Computed values

crystal & system & method & remark & total ionisation cross section σ$_{ion}$ for 12 eV electrons [Å²] & total ionisation cross section σ$_{ion}$ for 15 eV electrons [Å²] & total ionisation cross section σ$_{ion}$ for 20 eV electrons [Å²] & total ionisation cross section σ$_{ion}$ for 30 eV electrons [Å²] & total ionisation cross section σ$_{ion}$ for 50 eV electrons [Å²] & total ionisation cross section σ$_{ion}$ for 70 eV electrons [Å²] \\
\hline
gaseous TiCl3(NCO) & name: trichloro(isocyanato)titanium & binary-encounter-Bethe (BEB) theory on Hartree-Fock orbitals with an ωB97M-V threshold & not checked against measurements; Hartree-Fock's electronic state may differ from DFT's & 0.0996 & 1.11 & 4.55 & 9.60 & 14.1 & 15.2 \\
gaseous BCl2(NCO) & name: dichloro(isocyanato)borane & binary-encounter-Bethe (BEB) theory on Hartree-Fock orbitals with an ωB97M-V threshold & not checked against measurements & 0.0400 & 0.802 & 3.00 & 6.65 & 10.0 & 11.0 \\
gaseous CF3COMe & name: 1,1,1-trifluoroacetone & binary-encounter-Bethe (BEB) theory on Hartree-Fock orbitals with an ωB97M-V threshold & not checked against measurements & 0.0796 & 0.306 & 1.25 & 4.07 & 7.36 & 8.72 \\
gaseous BaCl2 & name: barium dichloride & binary-encounter-Bethe (BEB) theory on Hartree-Fock orbitals with an ωB97M-V threshold & not checked against measurements; too low, as an outer core shell is left out & 1.30 & 3.80 & 6.87 & 10.0 & 11.9 & 11.7 \\
gaseous SnCl3(NCO) & name: trichloro(isocyanato)tin & binary-encounter-Bethe (BEB) theory on Hartree-Fock orbitals with an ωB97M-V threshold & not checked against measurements & 0.0379 & 1.01 & 4.39 & 9.53 & 14.0 & 15.1 \\
gaseous C2F5I & name: pentafluoroiodoethane & binary-encounter-Bethe (BEB) theory on Hartree-Fock orbitals with an ωB97M-V threshold & not checked against measurements & 0.568 & 1.62 & 3.18 & 6.44 & 9.90 & 11.2 \\
gaseous Ge(CH2SiMe3)Cl3 & name: trichloro(trimethylsilylmethyl)germane & binary-encounter-Bethe (BEB) theory on Hartree-Fock orbitals with an ωB97M-V threshold & not checked against measurements & 0.183 & 2.28 & 8.45 & 17.1 & 24.2 & 25.5 \\
gaseous CF3CH=CHF & name: (E)-1,3,3,3-tetrafluoropropene & binary-encounter-Bethe (BEB) theory on Hartree-Fock orbitals with an ωB97M-V threshold & not checked against measurements & 0.0783 & 0.357 & 1.09 & 3.60 & 6.68 & 8.00 \\
gaseous RuO2Br & name: bromodioxoruthenium & binary-encounter-Bethe (BEB) theory on Hartree-Fock orbitals with an ωB97M-V threshold & not checked against measurements; Hartree-Fock's electronic state may differ from DFT's & 0.306 & 1.37 & 3.38 & 6.49 & 9.20 & 9.94 \\
gaseous SiH3(OAc) & name: (acetato)silane & binary-encounter-Bethe (BEB) theory on Hartree-Fock orbitals with an ωB97M-V threshold & not checked against measurements & 0.0978 & 0.712 & 2.72 & 6.29 & 9.50 & 10.4 \\
gaseous ZnMe(hfac) & name: (hexafluoroacetylacetonato)(methyl)zinc & binary-encounter-Bethe (BEB) theory on Hartree-Fock orbitals with an ωB97M-V threshold & not checked against measurements & 0.347 & 1.15 & 3.45 & 9.20 & 15.9 & 18.7 \\
gaseous HfCl4(OMe2) & name: tetrachloro(dimethyl ether)hafnium & binary-encounter-Bethe (BEB) theory on Hartree-Fock orbitals with an ωB97M-V threshold & not checked against measurements; Hartree-Fock's electronic state may differ from DFT's & 0.258 & 2.26 & 7.45 & 14.7 & 20.9 & 22.3 \\
gaseous InMeF2 & name: difluoro(methyl)indium & binary-encounter-Bethe (BEB) theory on Hartree-Fock orbitals with an ωB97M-V threshold & not checked against measurements & 0.0247 & 0.276 & 1.59 & 3.98 & 6.67 & 7.71 \\
gaseous O2CH & name: the neutral radical of the formato ligand & binary-encounter-Bethe (BEB) theory on Hartree-Fock orbitals with an ωB97M-V threshold & not checked against measurements; its ionization threshold is unsure & 0.00500 & 0.218 & 0.770 & 2.11 & 3.56 & 4.13 \\
gaseous SnF(NH2)3 & name: triamidofluorotin & binary-encounter-Bethe (BEB) theory on Hartree-Fock orbitals with an ωB97M-V threshold & not checked against measurements & 0.440 & 1.39 & 3.57 & 7.23 & 10.6 & 11.5 \\
gaseous RuO2F2 & name: difluorodioxoruthenium & binary-encounter-Bethe (BEB) theory on Hartree-Fock orbitals with an ωB97M-V threshold & not checked against measurements; its ionization threshold is unsure; Hartree-Fock's electronic state may differ from DFT's & 0.0255 & 0.182 & 0.965 & 3.38 & 6.06 & 7.20 \\
gaseous B(iPr)Cl2 & name: dichloro(isopropyl)borane & binary-encounter-Bethe (BEB) theory on Hartree-Fock orbitals with an ωB97M-V threshold & not checked against measurements & 0.131 & 1.33 & 4.88 & 10.1 & 14.5 & 15.5 \\
gaseous WH2Cl4 & name: tetrachlorodihydridotungsten & binary-encounter-Bethe (BEB) theory on Hartree-Fock orbitals with an ωB97M-V threshold & not checked against measurements; Hartree-Fock's electronic state may differ from DFT's & 0.212 & 1.56 & 5.69 & 11.3 & 15.9 & 16.7 \\
gaseous MoOBr4 & name: tetrabromooxomolybdenum & binary-encounter-Bethe (BEB) theory on Hartree-Fock orbitals with an ωB97M-V threshold & not checked against measurements; Hartree-Fock's electronic state may differ from DFT's & 0.534 & 3.12 & 8.06 & 14.3 & 18.9 & 19.6 \\
gaseous MoO2Cl2(NHMe2) & name: dichloro(dimethylamine)dioxomolybdenum & binary-encounter-Bethe (BEB) theory on Hartree-Fock orbitals with an ωB97M-V threshold & not checked against measurements; Hartree-Fock's electronic state may differ from DFT's & 0.164 & 1.46 & 5.40 & 11.7 & 17.5 & 19.1 \\
gaseous AlF2(NH2) & name: amidodifluoroaluminium & binary-encounter-Bethe (BEB) theory on Hartree-Fock orbitals with an ωB97M-V threshold & not checked against measurements & 0.119 & 0.418 & 1.30 & 3.35 & 5.42 & 6.18 \\
gaseous n-C5H12 & name: pentane & binary-encounter-Bethe (BEB) theory on Hartree-Fock orbitals with an ωB97M-V threshold & not checked against measurements & 0.0846 & 1.11 & 4.15 & 8.80 & 12.8 & 13.6 \\
gaseous ZnMe(NCO) & name: (isocyanato)(methyl)zinc & binary-encounter-Bethe (BEB) theory on Hartree-Fock orbitals with an ωB97M-V threshold & not checked against measurements & 0.310 & 1.12 & 2.98 & 5.99 & 8.80 & 9.68 \\
gaseous TaH2Cl3 & name: trichlorodihydridotantalum & binary-encounter-Bethe (BEB) theory on Hartree-Fock orbitals with an ωB97M-V threshold & not checked against measurements; Hartree-Fock's electronic state may differ from DFT's & 0.163 & 1.21 & 4.79 & 9.39 & 12.9 & 13.6 \\
gaseous SiH3(OSiMe3) & name: (trimethylsiloxy)silane & binary-encounter-Bethe (BEB) theory on Hartree-Fock orbitals with an ωB97M-V threshold & not checked against measurements & 0.433 & 1.70 & 5.64 & 11.4 & 16.1 & 17.0 \\
gaseous ZnH(OH) & name: hydrido(hydroxo)zinc & binary-encounter-Bethe (BEB) theory on Hartree-Fock orbitals with an ωB97M-V threshold & not checked against measurements & 0.119 & 0.698 & 1.71 & 3.20 & 4.58 & 5.03 \\
gaseous Si(CH2SiMe3)F3 & name: trifluoro(trimethylsilylmethyl)silane & binary-encounter-Bethe (BEB) theory on Hartree-Fock orbitals with an ωB97M-V threshold & not checked against measurements & 0.283 & 1.31 & 4.81 & 11.1 & 16.7 & 18.3 \\
gaseous RhCl2 & name: rhodium dichloride & binary-encounter-Bethe (BEB) theory on Hartree-Fock orbitals with an ωB97M-V threshold & not checked against measurements; Hartree-Fock's electronic state may differ from DFT's & 0.198 & 1.51 & 4.02 & 7.38 & 10.1 & 10.6 \\
gaseous TiCl2Br2 & name: dibromodichlorotitanium & binary-encounter-Bethe (BEB) theory on Hartree-Fock orbitals with an ωB97M-V threshold & not checked against measurements; Hartree-Fock's electronic state may differ from DFT's & 0.167 & 1.85 & 6.11 & 11.3 & 15.3 & 15.9 \\
gaseous SnHCl3 & name: trichlorohydridotin & binary-encounter-Bethe (BEB) theory on Hartree-Fock orbitals with an ωB97M-V threshold & not checked against measurements & 0.0215 & 1.31 & 4.66 & 8.98 & 12.3 & 12.8 \\
gaseous CH2(SiCl3)2 & name: bis(trichlorosilyl)methane & binary-encounter-Bethe (BEB) theory on Hartree-Fock orbitals with an ωB97M-V threshold & not checked against measurements & 0.0652 & 1.83 & 7.67 & 16.1 & 23.1 & 24.4 \\
gaseous BMe2(OEt) & name: ethoxydimethylborane & binary-encounter-Bethe (BEB) theory on Hartree-Fock orbitals with an ωB97M-V threshold & not checked against measurements & 0.184 & 1.00 & 4.08 & 8.89 & 13.1 & 14.2 \\